Simulation summary

With GGA-PBEsol, we obtain for orthorhombic NbW (Amm2) (-0.8% [001] uniaxial strain) a calculated bandgap of 0.0 eV. With r²SCAN, we obtain for tetragonal La2AsSe (P4/mmm) a calculated bandgap of 0.0 eV. Calculations on tetragonal BaPt2B2 (I4/mmm) with GGA-PBEsol yield an average DOS within approximately ±0.2 eV of the Fermi level of 0.279 states/eV per atom. With r²SCAN, we obtain for monoclinic Mn5Fe (Cm) (remark: doubtful: a missing or small moment may come from starting with too little spin, or none) an E_f of 0.5 eV per atom. With LDA, we obtain for trigonal CdZn5Se4Te2 (P31m) (+1.6% isotropic strain within the (0001) plane) an effective mass of electrons of 0.07 m_e. With GGA-PBEsol, we obtain for cubic Cd6SnSiNF (F-43m) an E_f of 0.2 eV per atom. With GGA-PBEsol, we obtain for tetragonal CrIr2Ni (I-4m2) a net magnetization of 0.0 μB/atom. With MACE-MPA-0 (machine-learned potential), we obtain for BaRuN3 (Cmcm) a softest optical mode frequency at q = 0 (negative if unstable) of 56.86 1/cm. With r2SCAN+rVV10, we obtain for pyrite-type SiN2 (+1.2% [001] uniaxial strain) (remark: doubtful) a mh* (harmonic average over directions) of 0.701 m_e. With r2SCAN+D3(BJ), we obtain for tetradymite-type Bi2Se2Te a theoretical density of 7.577 g/cm^3, an avg. NN distance rNN of 2.941 Å, an a-axis lattice constant of 4.235 Å, a length of lattice vector c of 29.77 Å and a minimum Bi–neighbor distance d_min of 2.868 Å. Measurements on it find a density of 7.94 g/cm³ (skippenite, calculated from X-ray cell) and a = 4.183, c = 29.12 Å (skippenite). Calculations on hexagonal MgHf2B6 (P6/mmm) with HSE (remark: doubtful: it includes the strain energy of another functional's geometry) yield an E_f of -0.8 eV per atom. Calculations on rhombohedral SnGeSeTe (R3m) ((10-10) plane strained biaxially by +2%, remaining dimensions unchanged) with GGA-PBEsol yield a strain energy of 6.262 meV/atom and an average in-plane normal stress (+ tensile, − compressive) of 1.849 GPa.